Relaxed structures from a DFT study of these cases:
- a 2-atom Pt cluster on monolayer MoTe2
- a single Pt adatom on monolayer MoTe2
- a 3-atom Pt cluster on monolayer MoTe2
- a 4-atom Pt cluster on monolayer MoTe2
- a 5-atom Pt cluster on monolayer MoTe2
- a 6-atom Pt cluster on monolayer MoTe2

They can include metastable forms and reference structures, such as a clean host or a free molecule. Learned potentials proposed many of the starting structures, and made any amorphous part.

A slab (Mo16PtTe32), relaxed in r2SCAN+rVV10:
49
Lattice="14.1584 0 0 7.0792 12.2615 0 0 0 22.1" pbc="T T F"
Te 1.763 1.016 1.97
Te 5.31 1.022 1.983
Te 8.856 1.016 1.971
Te 12.388 1.018 1.99
Te 3.542 4.096 1.972
Te 7.078 4.096 1.971
Te 10.622 4.089 1.977
Te 14.154 4.09 1.978
Te 12.388 7.147 1.978
Te 8.845 7.154 1.99
Te 15.933 7.155 1.989
Te 10.61 10.216 1.97
Te 14.167 10.216 1.972
Te 5.31 7.196 2.09
Te 7.042 10.196 2.089
Te 17.736 10.197 2.09
Mo 10.613 0.044 3.801
Mo 14.163 0.044 3.8
Mo 1.775 3.062 3.76
Mo 5.31 3.073 3.772
Mo 8.844 3.063 3.762
Mo 12.387 3.063 3.778
Mo 7.114 6.104 3.801
Mo 10.616 6.131 3.778
Mo 14.162 6.133 3.777
Mo 17.663 6.106 3.8
Mo 8.889 9.178 3.8
Mo 12.388 9.203 3.76
Mo 15.889 9.178 3.8
Mo 10.612 12.257 3.77
Mo 14.165 12.259 3.771
Mo 5.309 9.196 3.928
Te 5.309 1.022 5.558
Te 12.389 1.04 5.595
Te 1.794 1.055 5.576
Te 8.824 1.057 5.577
Te 3.522 4.05 5.575
Te 7.097 4.048 5.577
Te 10.617 4.086 5.563
Te 14.161 4.086 5.561
Te 8.865 7.144 5.595
Te 15.912 7.143 5.595
Te 12.389 7.155 5.56
Te 10.659 10.222 5.576
Te 14.117 10.222 5.575
Te 5.31 6.923 5.666
Te 7.277 10.332 5.664
Te 17.499 10.334 5.666
Pt 5.309 9.196 6.754

A slab (Mo16PtTe32), relaxed in PBEsol:
49
Lattice="13.9651 0 0 6.9826 12.0942 0 0 0 21.7983" pbc="T T F"
Te 1.739 1.002 1.909
Te 5.237 1.008 1.925
Te 8.735 1.002 1.909
Te 12.219 1.003 1.925
Te 3.493 4.04 1.909
Te 6.98 4.04 1.909
Te 10.479 4.034 1.915
Te 13.96 4.034 1.915
Te 12.22 7.049 1.916
Te 8.724 7.058 1.925
Te 15.715 7.058 1.925
Te 10.465 10.076 1.909
Te 13.974 10.076 1.909
Te 5.237 7.102 2.037
Te 6.942 10.055 2.037
Te 17.497 10.055 2.037
Mo 10.47 0.047 3.749
Mo 13.969 0.048 3.749
Mo 1.751 3.02 3.706
Mo 5.237 3.033 3.719
Mo 8.723 3.021 3.705
Mo 12.219 3.018 3.724
Mo 7.022 6.021 3.749
Mo 10.469 6.05 3.724
Mo 17.417 6.021 3.749
Mo 13.971 6.05 3.724
Mo 15.668 9.05 3.749
Mo 8.771 9.05 3.749
Mo 12.219 9.077 3.706
Mo 10.465 12.089 3.719
Mo 13.974 12.089 3.719
Mo 5.237 9.071 3.89
Te 1.771 1.044 5.535
Te 5.237 1.008 5.513
Te 8.703 1.044 5.534
Te 3.472 3.992 5.535
Te 7.001 3.992 5.534
Te 10.472 4.03 5.515
Te 13.967 4.03 5.515
Te 12.22 7.057 5.515
Te 10.518 10.082 5.535
Te 13.921 10.082 5.535
Te 12.22 1.027 5.555
Te 5.237 6.814 5.619
Te 8.745 7.045 5.555
Te 15.694 7.045 5.555
Te 7.191 10.199 5.619
Te 17.248 10.199 5.62
Pt 5.237 9.071 6.725

A slab (Mo16PtTe32), relaxed in rev-vdW-DF2:
49
Lattice="14.1524 0 0 7.0762 12.2564 0 0 0 22.0907" pbc="T T F"
Te 1.762 1.016 1.953
Te 5.307 1.022 1.969
Te 8.852 1.016 1.953
Te 12.383 1.017 1.97
Te 3.54 4.094 1.953
Te 7.074 4.094 1.953
Te 10.619 4.088 1.96
Te 14.148 4.088 1.96
Te 12.383 7.145 1.96
Te 8.841 7.152 1.97
Te 15.926 7.152 1.97
Te 10.606 10.211 1.953
Te 14.161 10.211 1.953
Te 5.307 7.194 2.08
Te 7.038 10.191 2.08
Te 17.729 10.191 2.081
Mo 10.61 0.047 3.799
Mo 14.157 0.047 3.799
Mo 1.775 3.06 3.757
Mo 5.307 3.074 3.77
Mo 8.84 3.061 3.757
Mo 12.383 3.059 3.774
Mo 7.115 6.101 3.799
Mo 10.61 6.13 3.774
Mo 14.157 6.131 3.774
Mo 17.652 6.101 3.799
Mo 8.889 9.173 3.799
Mo 12.383 9.199 3.757
Mo 15.878 9.172 3.799
Mo 10.606 12.251 3.769
Mo 14.161 12.251 3.77
Mo 5.307 9.192 3.939
Te 5.307 1.021 5.569
Te 12.384 1.041 5.61
Te 1.794 1.056 5.591
Te 8.82 1.057 5.591
Te 3.52 4.047 5.591
Te 7.095 4.046 5.591
Te 10.612 4.084 5.572
Te 14.154 4.085 5.571
Te 8.862 7.14 5.61
Te 15.904 7.14 5.61
Te 12.383 7.152 5.571
Te 10.657 10.217 5.591
Te 14.109 10.217 5.591
Te 5.307 6.913 5.677
Te 7.281 10.332 5.676
Te 17.486 10.332 5.677
Pt 5.307 9.193 6.8

A slab (Mo16Pt2Te32), relaxed in r2SCAN+rVV10:
50
Lattice="14.1584 0 0 7.0792 12.2615 0 0 0 22.1" pbc="T T F"
Te 10.599 4.092 1.943
Te 5.309 1.034 1.989
Te 8.844 1.019 1.979
Te 12.385 0.994 1.985
Te 7.062 4.083 1.983
Te 5.295 7.145 1.998
Te 8.845 7.151 1.995
Te 12.39 7.158 1.963
Te 15.945 7.161 1.978
Te 7.08 10.223 1.987
Te 10.613 10.221 1.965
Te 14.163 10.218 1.988
Te 17.693 10.213 1.976
Te 1.777 1.05 2.079
Te 3.512 4.068 2.08
Te 14.194 4.085 2.088
Mo 7.073 0.007 3.778
Mo 12.306 3.04 3.75
Mo 5.334 3.055 3.813
Mo 8.852 3.082 3.764
Mo 7.072 6.121 3.785
Mo 10.632 6.113 3.769
Mo 14.17 6.229 3.789
Mo 17.681 6.154 3.816
Mo 8.854 9.204 3.78
Mo 12.371 9.194 3.764
Mo 15.939 9.188 3.784
Mo 19.466 9.202 3.778
Mo 10.663 12.229 3.792
Mo 17.686 12.245 3.775
Mo 21.213 12.242 3.813
Mo 1.796 3.058 3.908
Te 13.999 4.173 5.535
Te 1.801 0.831 5.645
Te 5.324 1.011 5.599
Te 8.844 1.028 5.561
Te 12.38 1.015 5.602
Te 7.118 4.088 5.589
Te 10.593 4.082 5.585
Te 8.858 7.147 5.561
Te 5.325 7.18 5.584
Te 12.362 7.189 5.579
Te 15.931 7.18 5.613
Te 7.072 10.183 5.589
Te 10.634 10.186 5.586
Te 14.153 10.218 5.56
Te 17.694 10.216 5.58
Te 3.724 4.187 5.717
Pt 15.88 3.1 6.821
Pt 13.315 2.607 7.417

A slab (Mo16Pt2Te32), relaxed in r2SCAN+rVV10:
50
Lattice="14.1584 0 0 7.0792 12.2615 0 0 0 22.1" pbc="T T F"
Te 12.39 0.998 1.932
Te 7.065 4.089 1.945
Te 10.599 4.101 1.932
Te 5.315 7.156 1.947
Te 17.693 10.205 1.945
Te 5.294 1.016 1.983
Te 8.831 1.011 1.962
Te 8.871 7.158 1.983
Te 7.095 10.234 1.983
Te 10.634 10.227 1.991
Te 14.145 10.207 1.983
Te 1.776 1.069 2.059
Te 3.515 4.075 2.07
Te 14.173 4.096 2.142
Te 12.433 7.134 2.059
Te 15.905 7.137 2.07
Mo 8.842 3.084 3.734
Mo 17.71 12.247 3.734
Mo 14.133 0.012 3.789
Mo 5.355 3.046 3.783
Mo 12.258 2.99 3.752
Mo 7.077 6.131 3.75
Mo 10.617 6.103 3.789
Mo 3.6 6.165 3.799
Mo 5.309 9.194 3.75
Mo 8.863 9.204 3.778
Mo 12.386 9.209 3.806
Mo 15.935 9.245 3.783
Mo 10.629 12.253 3.806
Mo 14.139 12.251 3.771
Mo 1.804 3.04 3.909
Mo 14.153 6.174 3.91
Te 8.849 1.022 5.521
Te 5.324 1.019 5.587
Te 12.337 0.974 5.575
Te 13.925 3.952 5.583
Te 7.119 4.091 5.556
Te 10.552 4.066 5.574
Te 3.744 4.187 5.641
Te 8.832 7.148 5.557
Te 5.38 7.193 5.574
Te 16.117 7.279 5.641
Te 7.067 10.206 5.557
Te 10.615 10.216 5.594
Te 14.163 10.232 5.586
Te 17.721 10.25 5.556
Te 1.77 0.858 5.694
Te 12.246 7.234 5.695
Pt 15.93 3.183 6.828
Pt 14.262 6.073 6.827

A slab (Mo16Pt2Te32), relaxed in r2SCAN+rVV10:
50
Lattice="14.1584 0 0 7.0792 12.2615 0 0 0 22.1" pbc="T T F"
Te 5.289 1 1.95
Te 1.765 1.019 1.978
Te 8.859 1.036 1.96
Te 12.384 1.044 1.987
Te 3.511 4.08 1.95
Te 7.067 4.081 2
Te 14.146 4.088 1.976
Te 5.327 7.154 1.961
Te 15.929 7.15 1.966
Te 7.096 10.202 1.986
Te 10.614 10.207 1.976
Te 14.157 10.22 1.966
Te 17.709 10.224 1.982
Te 10.623 4.154 2.116
Te 8.909 7.123 2.116
Te 12.35 7.13 2.107
Mo 7.087 0.015 3.747
Mo 5.251 3.031 3.743
Mo 3.557 6.13 3.747
Mo 10.61 0.011 3.775
Mo 8.82 3.033 3.796
Mo 12.434 3.07 3.808
Mo 15.908 3.072 3.771
Mo 7.038 6.122 3.798
Mo 14.212 6.099 3.793
Mo 5.315 9.183 3.775
Mo 8.874 9.232 3.808
Mo 15.93 9.197 3.764
Mo 12.389 9.259 3.793
Mo 10.615 12.241 3.771
Mo 21.23 12.257 3.763
Mo 10.637 6.141 3.975
Te 5.299 1.007 5.549
Te 7.006 4.046 5.546
Te 3.521 4.085 5.549
Te 1.766 1.019 5.552
Te 8.829 0.995 5.581
Te 12.402 0.996 5.573
Te 14.174 4.085 5.609
Te 5.276 7.149 5.581
Te 15.991 7.154 5.561
Te 7.064 10.242 5.573
Te 10.625 10.233 5.608
Te 17.7 10.22 5.56
Te 14.191 10.271 5.561
Te 10.579 3.889 5.719
Te 8.659 7.219 5.718
Te 12.663 7.311 5.67
Pt 10.748 6.204 6.83
Pt 8.567 4.921 7.324

A slab (Mo16Pt2Te32, net moment 2 μB), relaxed in r2SCAN+rVV10:
50
Lattice="14.1584 0 0 7.0792 12.2615 0 0 0 22.1" pbc="T T F"
Te 1.772 1.037 1.976
Te 5.307 1.037 1.977
Te 8.852 1.024 1.976
Te 12.386 1.024 1.975
Te 7.079 4.088 1.974
Te 10.619 4.084 1.975
Te 14.158 4.087 1.974
Te 8.835 7.147 1.976
Te 12.403 7.147 1.976
Te 7.067 10.208 1.976
Te 10.619 10.218 1.994
Te 14.171 10.208 1.977
Te 17.699 10.218 1.974
Te 3.539 4.145 2.092
Te 5.259 7.124 2.092
Te 15.978 7.123 2.092
Mo 3.54 0.016 3.775
Mo 5.356 3.061 3.794
Mo 8.843 3.069 3.773
Mo 12.395 3.069 3.773
Mo 15.881 3.061 3.795
Mo 7.107 6.093 3.795
Mo 10.618 6.135 3.76
Mo 14.131 6.092 3.795
Mo 8.835 9.188 3.776
Mo 12.402 9.188 3.775
Mo 15.948 9.239 3.795
Mo 19.449 9.238 3.795
Mo 7.083 12.259 3.76
Mo 14.155 12.26 3.76
Mo 17.698 12.255 3.772
Mo 3.54 6.131 3.963
Te 1.751 0.999 5.574
Te 5.327 1 5.573
Te 8.85 1.022 5.557
Te 12.389 1.022 5.557
Te 7.103 4.073 5.608
Te 10.619 4.087 5.558
Te 14.135 4.074 5.609
Te 8.878 7.148 5.574
Te 12.36 7.148 5.573
Te 7.09 10.245 5.574
Te 10.619 10.218 5.558
Te 14.148 10.245 5.573
Te 17.698 10.246 5.608
Te 3.539 3.894 5.662
Te 5.476 7.249 5.663
Te 15.761 7.249 5.662
Pt 3.539 6.13 6.947
Pt 17.695 6.129 9.317

A slab (Mo16Pt2Te32), relaxed in PBEsol:
50
Lattice="13.9651 0 0 6.9826 12.0942 0 0 0 21.7983" pbc="T T F"
Te 5.215 0.999 1.931
Te 8.706 0.995 1.908
Te 12.217 0.958 1.85
Te 6.96 4.038 1.881
Te 10.43 4.054 1.851
Te 5.252 7.064 1.898
Te 8.758 7.063 1.945
Te 7.005 10.1 1.944
Te 10.49 10.088 1.944
Te 13.946 10.064 1.931
Te 17.45 10.056 1.881
Te 1.759 1.051 1.991
Te 3.476 4.029 1.998
Te 12.263 7.045 1.991
Te 15.701 7.043 1.998
Te 13.964 4.03 2.082
Mo 13.943 0.039 3.744
Mo 12.032 2.915 3.669
Mo 5.28 3.012 3.731
Mo 8.713 3.053 3.678
Mo 6.983 6.04 3.709
Mo 10.496 6.009 3.745
Mo 8.753 9.085 3.745
Mo 15.722 9.114 3.731
Mo 19.196 9.074 3.709
Mo 13.943 12.081 3.722
Mo 17.474 12.066 3.678
Mo 1.8 2.994 3.842
Mo 3.552 6.082 3.751
Mo 13.966 6.109 3.842
Mo 12.212 9.074 3.768
Mo 10.473 12.086 3.768
Te 13.717 3.888 5.418
Te 5.252 1.008 5.546
Te 8.731 1.01 5.469
Te 12.156 0.958 5.538
Te 7.018 4.032 5.523
Te 10.4 4.001 5.538
Te 8.727 7.044 5.519
Te 5.311 7.098 5.54
Te 6.972 10.083 5.519
Te 13.973 10.091 5.546
Te 17.475 10.109 5.523
Te 3.691 4.131 5.598
Te 15.896 7.178 5.598
Te 10.475 10.079 5.576
Te 1.746 0.892 5.665
Te 12.12 7.113 5.665
Pt 15.648 3.248 6.821
Pt 14.128 5.878 6.821

A slab (Mo16Pt2Te32), relaxed in rev-vdW-DF2:
50
Lattice="14.1524 0 0 7.0762 12.2564 0 0 0 22.0907" pbc="T T F"
Te 8.827 1.011 1.946
Te 12.383 0.995 1.91
Te 7.06 4.087 1.928
Te 10.591 4.098 1.91
Te 5.313 7.153 1.932
Te 17.684 10.2 1.928
Te 5.293 1.016 1.964
Te 1.776 1.067 2.043
Te 12.426 7.132 2.043
Te 8.867 7.154 1.968
Te 7.091 10.23 1.968
Te 10.627 10.22 1.969
Te 14.141 10.205 1.964
Te 3.514 4.076 2.054
Te 14.166 4.093 2.141
Te 15.901 7.134 2.054
Mo 12.239 2.981 3.748
Mo 8.838 3.083 3.732
Mo 17.703 12.24 3.732
Mo 14.124 0.013 3.788
Mo 5.351 3.047 3.781
Mo 7.074 6.127 3.75
Mo 10.611 6.097 3.787
Mo 3.599 6.164 3.799
Mo 8.861 9.201 3.778
Mo 12.378 9.209 3.8
Mo 15.929 9.24 3.781
Mo 19.458 9.191 3.75
Mo 10.626 12.243 3.8
Mo 14.135 12.246 3.768
Mo 1.813 3.037 3.914
Mo 14.15 6.18 3.913
Te 8.847 1.022 5.533
Te 5.32 1.018 5.598
Te 12.33 0.973 5.593
Te 13.923 3.953 5.577
Te 7.116 4.088 5.571
Te 10.545 4.064 5.593
Te 8.828 7.144 5.572
Te 5.38 7.192 5.59
Te 7.064 10.202 5.572
Te 10.612 10.212 5.612
Te 14.156 10.227 5.598
Te 17.712 10.247 5.571
Te 1.771 0.856 5.699
Te 3.748 4.189 5.659
Te 12.241 7.234 5.699
Te 16.115 7.28 5.659
Pt 15.922 3.181 6.881
Pt 14.253 6.07 6.881

A slab (Mo16Pt2Te32, net moment 2 μB), relaxed in PBEsol:
50
Lattice="13.9651 0 0 6.9826 12.0942 0 0 0 21.7983" pbc="T T F"
Te 1.748 1.025 1.915
Te 5.234 1.025 1.915
Te 8.731 1.01 1.912
Te 12.216 1.01 1.912
Te 6.982 4.032 1.908
Te 10.474 4.028 1.912
Te 13.966 4.032 1.908
Te 8.712 7.049 1.915
Te 12.235 7.049 1.915
Te 6.969 10.068 1.915
Te 10.474 10.079 1.935
Te 13.978 10.068 1.915
Te 17.456 10.077 1.908
Te 3.491 4.093 2.035
Te 5.184 7.024 2.035
Te 15.764 7.024 2.035
Mo 3.491 0.018 3.724
Mo 5.287 3.021 3.744
Mo 8.721 3.028 3.717
Mo 12.227 3.028 3.717
Mo 15.66 3.021 3.744
Mo 7.01 6.005 3.744
Mo 10.474 6.05 3.706
Mo 13.938 6.005 3.744
Mo 8.713 9.062 3.724
Mo 12.235 9.062 3.724
Mo 15.734 9.116 3.744
Mo 19.179 9.116 3.744
Mo 6.985 12.093 3.706
Mo 13.963 12.093 3.706
Mo 17.456 12.086 3.717
Mo 3.491 6.047 3.917
Te 1.726 0.984 5.531
Te 5.257 0.984 5.531
Te 8.73 1.009 5.512
Te 12.218 1.009 5.512
Te 10.474 4.029 5.512
Te 8.759 7.049 5.531
Te 12.189 7.049 5.531
Te 6.993 10.108 5.531
Te 10.474 10.079 5.515
Te 13.955 10.108 5.531
Te 3.491 3.829 5.624
Te 7.009 4.016 5.57
Te 13.939 4.016 5.57
Te 5.412 7.156 5.624
Te 15.536 7.156 5.624
Te 17.456 10.109 5.57
Pt 3.491 6.047 6.917
Pt 3.49 6.046 9.278

A slab (Mo16Pt2Te32, net moment 2 μB), relaxed in rev-vdW-DF2:
50
Lattice="14.1524 0 0 7.0762 12.2564 0 0 0 22.0907" pbc="T T F"
Te 1.771 1.037 1.959
Te 5.305 1.037 1.959
Te 8.848 1.023 1.958
Te 12.381 1.023 1.958
Te 7.076 4.086 1.953
Te 10.615 4.082 1.958
Te 14.152 4.085 1.953
Te 8.831 7.144 1.959
Te 12.398 7.144 1.959
Te 7.064 10.204 1.959
Te 10.614 10.214 1.98
Te 14.165 10.204 1.959
Te 17.691 10.213 1.953
Te 3.538 4.143 2.077
Te 5.258 7.121 2.077
Te 15.971 7.121 2.077
Mo 3.538 0.018 3.775
Mo 5.357 3.061 3.793
Mo 8.838 3.068 3.769
Mo 12.391 3.068 3.77
Mo 15.871 3.061 3.793
Mo 7.104 6.087 3.793
Mo 10.614 6.132 3.758
Mo 14.124 6.087 3.793
Mo 8.83 9.183 3.775
Mo 12.399 9.183 3.775
Mo 15.944 9.237 3.793
Mo 19.438 9.237 3.793
Mo 17.691 12.248 3.769
Mo 7.079 12.254 3.758
Mo 14.149 12.255 3.758
Mo 3.538 6.128 3.962
Te 1.749 0.999 5.588
Te 5.327 0.999 5.588
Te 8.847 1.022 5.57
Te 12.382 1.022 5.57
Te 7.101 4.071 5.625
Te 10.614 4.084 5.57
Te 14.128 4.071 5.625
Te 8.875 7.144 5.588
Te 12.354 7.144 5.588
Te 7.086 10.242 5.589
Te 10.614 10.214 5.572
Te 14.143 10.242 5.588
Te 17.691 10.242 5.625
Te 3.538 3.889 5.677
Te 5.477 7.248 5.677
Te 15.751 7.248 5.677
Pt 3.538 6.128 6.994
Pt 3.537 6.127 9.377

A slab (Mo16Pt3Te32), relaxed in r2SCAN+rVV10:
51
Lattice="14.1584 0 0 7.0792 12.2615 0 0 0 22.1" pbc="T T F"
Te 7.028 4.138 1.949
Te 10.673 4.139 1.947
Te 1.773 1.028 2.003
Te 5.245 1.034 1.955
Te 8.848 1.02 1.993
Te 12.458 1.04 1.952
Te 3.542 4.086 2.048
Te 14.157 4.086 2.045
Te 5.302 7.149 1.993
Te 8.849 7.142 2.039
Te 12.395 7.153 2.003
Te 15.928 7.156 2.047
Te 7.069 10.224 2.04
Te 10.623 10.221 2.039
Te 14.137 10.156 1.956
Te 17.717 10.152 1.955
Mo 8.851 3.271 3.693
Mo 13.984 12.162 3.71
Mo 17.875 12.163 3.702
Mo 3.53 0.042 3.815
Mo 14.173 0.046 3.813
Mo 1.767 3.041 3.825
Mo 5.362 3.031 3.808
Mo 12.338 3.037 3.809
Mo 3.566 6.146 3.821
Mo 7.029 6.121 3.81
Mo 10.666 6.119 3.812
Mo 14.136 6.141 3.824
Mo 8.846 9.194 3.812
Mo 12.42 9.167 3.816
Mo 19.436 9.158 3.812
Mo 15.924 9.258 3.81
Te 8.852 1.031 5.062
Te 1.771 1.024 5.638
Te 3.555 4.081 5.587
Te 14.143 4.08 5.593
Te 8.846 7.138 5.58
Te 5.309 7.15 5.639
Te 12.39 7.152 5.637
Te 15.93 7.167 5.588
Te 7.066 10.222 5.582
Te 10.624 10.221 5.585
Te 5.276 1.035 5.668
Te 12.419 1.034 5.661
Te 7.061 4.102 5.656
Te 10.637 4.103 5.657
Te 14.153 10.182 5.668
Te 17.702 10.187 5.66
Pt 7.451 0.212 6.994
Pt 10.245 0.214 7.002
Pt 8.85 2.625 7.021

A slab (Mo16Pt3Te32), relaxed in r2SCAN+rVV10:
51
Lattice="14.1584 0 0 7.0792 12.2615 0 0 0 22.1" pbc="T T F"
Te 1.77 1.008 1.92
Te 5.313 1.024 1.94
Te 12.383 1.024 1.942
Te 8.848 1.034 1.973
Te 7.085 4.099 1.972
Te 10.613 4.097 1.971
Te 8.849 7.136 1.988
Te 7.071 10.201 1.972
Te 10.627 10.203 1.97
Te 14.154 10.215 1.951
Te 17.705 10.215 1.951
Te 3.557 4.119 2.068
Te 14.143 4.118 2.067
Te 5.27 7.135 2.061
Te 12.429 7.135 2.061
Te 15.93 7.12 2.167
Mo 0.006 0.008 3.739
Mo 3.533 0.008 3.739
Mo 14.141 12.251 3.746
Mo 17.712 12.25 3.745
Mo 1.77 2.987 3.762
Mo 5.37 3.029 3.775
Mo 12.33 3.031 3.775
Mo 8.849 3.088 3.774
Mo 7.084 6.12 3.798
Mo 10.613 6.118 3.797
Mo 8.849 9.189 3.771
Mo 12.402 9.226 3.79
Mo 19.453 9.225 3.79
Mo 15.93 9.312 3.784
Mo 3.596 6.115 3.92
Mo 14.104 6.114 3.92
Te 8.848 1.02 5.53
Te 1.77 0.956 5.564
Te 5.324 0.982 5.556
Te 12.374 0.983 5.553
Te 3.535 3.873 5.609
Te 14.163 3.874 5.609
Te 7.085 4.079 5.589
Te 10.611 4.078 5.588
Te 8.85 7.154 5.58
Te 15.927 7.349 5.637
Te 7.096 10.255 5.554
Te 10.602 10.258 5.554
Te 14.142 10.273 5.588
Te 17.713 10.273 5.59
Te 5.515 7.285 5.709
Te 12.184 7.285 5.706
Pt 3.609 6.077 6.848
Pt 14.086 6.076 6.848
Pt 15.927 4.366 7.621

A slab (Mo16Pt3Te32), relaxed in r2SCAN+rVV10:
51
Lattice="14.1584 0 0 7.0792 12.2615 0 0 0 22.1" pbc="T T F"
Te 1.787 0.939 1.915
Te 12.369 0.949 1.928
Te 3.62 4.118 1.93
Te 10.545 4.113 1.946
Te 5.304 1.025 2.038
Te 8.856 1.025 2.039
Te 7.082 4.091 1.993
Te 14.156 4.102 1.999
Te 5.302 7.15 2.047
Te 8.857 7.149 2.045
Te 12.366 7.191 1.999
Te 15.949 7.192 1.997
Te 10.621 10.205 1.998
Te 14.159 10.209 2.038
Te 17.697 10.207 2
Te 7.079 10.222 2.053
Mo 1.965 2.943 3.659
Mo 12.202 2.947 3.682
Mo 14.16 0.082 3.796
Mo 5.319 3.118 3.805
Mo 8.836 3.114 3.81
Mo 7.08 6.1 3.818
Mo 10.662 6.097 3.82
Mo 17.651 6.093 3.816
Mo 14.159 6.309 3.775
Mo 8.879 9.206 3.822
Mo 12.352 9.202 3.826
Mo 15.966 9.2 3.826
Mo 19.439 9.207 3.824
Mo 10.571 12.227 3.798
Mo 17.743 12.228 3.804
Mo 14.159 12.255 3.812
Te 14.175 4.005 5.052
Te 1.779 1.026 5.643
Te 5.293 1.029 5.567
Te 8.864 1.027 5.574
Te 3.537 4.077 5.644
Te 7.075 4.086 5.634
Te 5.306 7.141 5.591
Te 8.849 7.145 5.593
Te 7.081 10.249 5.577
Te 10.608 10.234 5.637
Te 14.159 10.217 5.603
Te 17.708 10.23 5.64
Te 12.382 1.008 5.655
Te 10.602 4.089 5.656
Te 12.306 7.209 5.697
Te 16.009 7.208 5.696
Pt 14.152 5.773 6.856
Pt 12.768 3.337 7.039
Pt 15.52 3.352 7.09

A slab (Mo16Pt3Te32), relaxed in r2SCAN+rVV10:
51
Lattice="14.1584 0 0 7.0792 12.2615 0 0 0 22.1" pbc="T T F"
Te 12.376 0.924 1.896
Te 10.528 4.125 1.896
Te 1.793 0.983 1.979
Te 5.3 1.024 2.036
Te 8.85 1.022 2.029
Te 3.588 4.095 1.995
Te 7.063 4.092 1.988
Te 14.175 4.096 2.012
Te 5.301 7.147 2.034
Te 8.856 7.153 2.047
Te 12.367 7.192 1.981
Te 15.958 7.19 1.997
Te 7.083 10.224 2.048
Te 10.617 10.217 2.003
Te 14.156 10.209 2.036
Te 17.694 10.201 1.987
Mo 12.169 2.939 3.627
Mo 14.145 0.072 3.802
Mo 1.931 2.965 3.765
Mo 5.333 3.096 3.821
Mo 8.843 3.127 3.785
Mo 7.073 6.102 3.813
Mo 10.674 6.083 3.803
Mo 17.666 6.112 3.827
Mo 14.152 6.319 3.767
Mo 8.877 9.212 3.825
Mo 12.347 9.191 3.819
Mo 15.966 9.202 3.82
Mo 19.439 9.205 3.812
Mo 10.593 12.228 3.819
Mo 17.748 12.225 3.784
Mo 14.151 12.257 3.808
Te 14.059 4.027 5.056
Te 5.306 1.022 5.594
Te 8.868 1.032 5.551
Te 12.372 1.051 5.623
Te 7.104 4.087 5.628
Te 10.636 4.059 5.624
Te 8.863 7.133 5.58
Te 5.321 7.159 5.597
Te 7.069 10.24 5.579
Te 10.614 10.216 5.643
Te 14.157 10.215 5.594
Te 17.71 10.239 5.628
Te 1.774 0.941 5.69
Te 3.631 4.129 5.691
Te 12.319 7.198 5.69
Te 16.012 7.212 5.691
Pt 15.631 3.29 6.882
Pt 14.204 5.765 6.877
Pt 12.892 3.361 7.191

A slab (Mo16Pt3Te32), relaxed in r2SCAN+rVV10:
51
Lattice="14.1584 0 0 7.0792 12.2615 0 0 0 22.1" pbc="T T F"
Te 12.386 0.989 1.933
Te 10.589 4.101 1.932
Te 1.78 1.043 2.025
Te 5.293 1.012 1.989
Te 8.841 1.017 1.99
Te 3.541 4.081 2.039
Te 7.074 4.091 1.951
Te 5.306 7.151 1.975
Te 8.869 7.153 2.011
Te 12.412 7.15 2.024
Te 15.924 7.157 2.039
Te 7.09 10.235 2.011
Te 10.628 10.223 1.998
Te 14.142 10.209 1.989
Te 17.699 10.211 1.951
Te 14.17 4.094 2.134
Mo 14.139 0.045 3.798
Mo 12.222 2.969 3.751
Mo 5.36 3.058 3.778
Mo 8.843 3.103 3.755
Mo 3.572 6.149 3.809
Mo 7.069 6.117 3.77
Mo 10.648 6.092 3.798
Mo 8.87 9.208 3.796
Mo 12.377 9.192 3.807
Mo 15.947 9.243 3.778
Mo 19.451 9.194 3.771
Mo 14.138 12.25 3.775
Mo 17.728 12.238 3.755
Mo 10.609 12.253 3.807
Mo 1.864 2.997 3.872
Mo 14.146 6.247 3.871
Te 14.033 4.014 5.367
Te 8.851 1.023 5.526
Te 5.32 1.019 5.583
Te 12.347 0.984 5.6
Te 3.696 4.136 5.629
Te 7.105 4.089 5.579
Te 10.565 4.07 5.6
Te 8.839 7.14 5.562
Te 5.355 7.179 5.588
Te 16.048 7.263 5.629
Te 7.064 10.216 5.562
Te 10.62 10.219 5.606
Te 14.161 10.228 5.583
Te 17.712 10.24 5.579
Te 1.767 0.872 5.72
Te 12.257 7.225 5.719
Pt 15.817 3.19 6.911
Pt 14.21 5.972 6.911
Pt 15.188 4.682 8.813

A slab (Mo16Pt3Te32), relaxed in PBEsol:
51
Lattice="13.9651 0 0 6.9826 12.0942 0 0 0 21.7983" pbc="T T F"
Te 12.211 0.911 1.832
Te 10.385 4.072 1.832
Te 1.767 0.968 1.913
Te 3.539 4.041 1.928
Te 6.966 4.035 1.916
Te 12.196 7.094 1.914
Te 15.743 7.092 1.929
Te 10.473 10.078 1.935
Te 17.452 10.063 1.916
Te 5.225 1.013 1.973
Te 8.737 1.013 1.978
Te 13.978 4.039 1.987
Te 5.227 7.049 1.974
Te 8.737 7.052 1.992
Te 6.984 10.087 1.992
Te 13.963 10.065 1.973
Mo 11.98 2.886 3.587
Mo 1.925 2.913 3.719
Mo 8.72 3.104 3.734
Mo 13.959 6.256 3.72
Mo 17.521 12.048 3.733
Mo 13.951 0.086 3.753
Mo 5.262 3.063 3.766
Mo 6.972 6.009 3.758
Mo 10.54 5.991 3.753
Mo 17.417 6.024 3.773
Mo 8.761 9.089 3.771
Mo 12.173 9.062 3.764
Mo 15.757 9.074 3.766
Mo 19.163 9.08 3.758
Mo 10.443 12.058 3.764
Mo 13.954 12.088 3.752
Te 13.87 3.975 5.003
Te 5.232 1.009 5.544
Te 8.751 1.021 5.494
Te 8.74 7.033 5.53
Te 6.97 10.1 5.53
Te 13.964 10.074 5.544
Te 12.203 1.03 5.596
Te 7.004 4.031 5.592
Te 10.485 4.005 5.597
Te 3.587 4.074 5.649
Te 5.247 7.061 5.55
Te 15.797 7.117 5.649
Te 10.471 10.077 5.601
Te 17.467 10.097 5.592
Te 1.752 0.918 5.651
Te 12.144 7.106 5.652
Pt 15.411 3.239 6.866
Pt 14.002 5.681 6.863
Pt 12.679 3.29 7.137
